TiMoAl4 (space group Amm2) by DFT-PBEsol => E_f -0.30 eV/atom
GaB3P2Sb2 (space group Cmm2) by DFT-PBEsol => compression modulus 107 GPa
TaMoRu3Rh3 (space group P-6m2) by rev-vdW-DF2 => E_f -0.28 eV/atom
Hf5In (space group P4/mmm), on the lattice of Nb5In by DFT (LDA) => density of states N(E) averaged over approximately EF ± 0.2 eV 1.220 states/eV per atom
rhombohedral Cu1 Ni3 (space group R-3m) by DFT-r2SCAN => a-axis lattice constant 2.472 Å, cell parameter along the c axis 24.30 Å, density ρ 9.278 g/cm³, avg. NN distance rNN 2.453 Å, Cu–neighbour distance averaged over the 12 closest atoms 2.491 Å
Sr4SeTe3 (space group Cmmm) by DFT-r2SCAN => calculated energy band gap 2.17 eV
tetragonal B5 N4 Sb1 (space group I-4m2) by SOGGA => density of states N(E) averaged over approximately EF ± 0.2 eV 0.119 states/eV per atom
tetragonal O6 Pb2 Si1 Ti1 (space group P4/mmm) by PBEsol+U => hole effective mass (harmonic mean over directions) 0.387 m_e
tetragonal H2 I4 K1 Rb1 (space group I422) by r2SCAN+D3(BJ)-ATM => CBM effective mass 0.74 m_e
tetragonal Ag3 Ca1 Ga1 (space group I4mm) by r2SCAN+SOC => E_f -0.21 eV/atom
hexagonal Co1 Si1 Ti1 (space group P-62m) by DFT (LDA) (remark: doubtful: the average over energy may be far from the value at the Fermi level itself, and can even change the other way) => density of states N(E) averaged over approximately EF ± 0.2 eV 0.723 states/eV per atom
monoclinic Mg1 S2 Te4 Zn5 (space group Cm) by DFT-PBEsol => Voigt–Reuss–Hill shear modulus 23.78 GPa, VRH-averaged elastic modulus E 62.26 GPa, highest Gamma-point phonon wavenumber of the calculated cell 318.4 cm-1, ΔH_mix relative to Zn3STe2 (Imm2) and Mg3STe2 (Imm2) -8.543 meV/atom, Hill-averaged Poisson ratio 0.309, longitudinal sound velocity vl (polycrystalline) 4.131 km s⁻¹